First-principles data

| Formula | Symmetry | System | Method | Result |
|---|---|---|---|---|
| cubic AgGaH$_{6}$K$_{2}$ | Fm$\bar{3}$m | at 3 GPa | DFT (PBEsol) | density of states within about 0.2 eV of the Fermi level 0.095 states/eV per atom |
| NiMo | P4/mmm | on the lattice of NiFe | DFT (PBE) | density of states within about 0.2 eV of the Fermi level 0.911 states/eV per atom; mean Fermi velocity 4.497 10⁵ m/s; largest spin moment on one atom 0.000 μB |
| tetragonal C$_{2}$MoTa | P4/mmm | - | WC | density of states within about 0.2 eV of the Fermi level 0.455 states/eV per atom; mean Fermi velocity 6.934 10⁵ m/s |
| orthorhombic C$_{4}$Hf$_{2}$NbV | Pmmm | -2% biaxial strain in the (001) plane | r2SCAN meta-GGA | density of states within about 0.2 eV of the Fermi level 0.342 states/eV per atom; mean in-plane stress, positive in tension -13.06 GPa |